Computed values

compound & symmetry & case & method & remark & result \\
\hline
SiC (silicon carbide) & P6_3mc, #186 & boron on the silicon sublattice at the Si core of a vacancy-type Frank partial, 4H, 1/4[0001] Burgers vector, ⟨11-20⟩ line, (0001) fault, lowest core configuration found, one defect per 12.3 Å of dislocation line & HSE06 on r2SCAN geometries & not checked against measurements & thermodynamically stable defect charge state at the core, midgap Fermi level 1 e; stable q (bulk site, EF − EV = Eg/2) -1 e; (+1/0) transition level above the bulk valence band maximum for the defect at the dislocation core 1.58 eV; (0/-1) transition level above the bulk valence band maximum for the defect at the dislocation core 1.85 eV; charge transition level ε(0/-1) in the bulk, relative to the VBM 0.15 eV \\
extra iron atom in organosilicate glass (SiCOH) in which every Si bears one methyl group & - & EF halfway between the valence and conduction band edges & DD-PBE0 on r2SCAN geometries & not checked against measurements; the glass is a bond-switching model; a higher charge may be more stable & energetically favoured charge state 1 e \\
BAs (boron arsenide) & F-43m, #216 & Ge_B at the As core of the 90° Shockley partial dislocation, Burgers vector 1/6⟨112⟩, line along ⟨110⟩, glide plane (111), core structure: glide set, with the double-period reconstruction, one defect per 13.5 Å of line & HSE06 on r2SCAN geometries & not checked against measurements & equilibrium charge state q at the dislocation core for EF = E_VBM + 46% of Eg -1 e; stable q (bulk site, EF 46% of the way from VBM to CBM) 1 e \\
extra Be atom in fluorosilicate glass (SiOF) with 7% F & - & EF halfway between the valence and conduction band edges & DD-PBE0 on r2SCAN geometries & not checked against measurements; the glass is a bond-switching model; no lower charge was tried & energetically favoured charge state 2 e \\
extra Rh atom in organosilicate glass (SiCOH), CH2 bridge fraction 25% & - & EF halfway between the valence and conduction band edges & r²SCAN & not checked against measurements; the glass is a bond-switching model & energetically favoured charge state 0.00 e \\
added Ir atom in a-HfAl2O5 & - & EF halfway between the valence and conduction band edges & r2SCAN+rVV10 on r2SCAN geometries & not checked against measurements; a learned potential made the glass & energetically favoured charge state 1 e \\
extra nickel atom in organosilicate glass (SiCOH) in which every Si bears one methyl group & - & EF halfway between the valence and conduction band edges & PBEsol on r2SCAN geometries & not checked against measurements; the glass is a bond-switching model; a higher charge may be more stable & energetically favoured charge state 0.00 e \\
GaSb (gallium antimonide) & F-43m, #216 & Te_Sb substitutional defect at a 90° Shockley partial with Sb core, Burgers vector 1/6⟨112⟩, line along ⟨110⟩, glide plane (111), core structure: glide set, with the double-period reconstruction, one defect per 17.3 Å of line & HSE06 on r2SCAN geometries & not checked against measurements; an electronic state is unsure & thermodynamically stable defect charge state at the core, midgap Fermi level -1 e; stable q (bulk site, EF − EV = Eg/2) 1 e \\
Si (silicon) & Fd-3m, #227 & Zr replacing Si at the 90° Lomer dislocation, Burgers vector 1/2⟨110⟩, line along ⟨110⟩, glide plane (001), core structure: 5/7 ring, one defect per 15.4 Å of line & HSE06 on r2SCAN geometries & not checked against measurements; the crystal between the cell's cores is strongly sheared & thermodynamically stable defect charge state at the core, midgap Fermi level 0.00 e; stable q (bulk site, EF − EV = Eg/2) 0.00 e \\
added Ca atom in a-ZrO2 & - & EF halfway between the valence and conduction band edges & r2SCAN+rVV10 on r2SCAN geometries & not checked against measurements; a learned potential made the glass & energetically favoured charge state 2 e \\
added Mg atom in a-Zn2SiO4 & - & EF halfway between the valence and conduction band edges & r²SCAN & not checked against measurements; a learned potential made the glass & energetically favoured charge state 2 e \\
added Ge atom in a-Ta3N5 & - & EF halfway between the valence and conduction band edges & r²SCAN & not checked against measurements; a learned potential made the glass & energetically favoured charge state 4 e \\
added Ag atom in a-ZrSiO4 & - & EF halfway between the valence and conduction band edges & PBEsol on r2SCAN geometries & not checked against measurements; a learned potential made the glass & energetically favoured charge state 1 e \\
added Ag atom in a-Si4O5N2 & - & EF halfway between the valence and conduction band edges & DD-PBE0 on r2SCAN geometries & not checked against measurements; a learned potential made the glass & energetically favoured charge state 1 e \\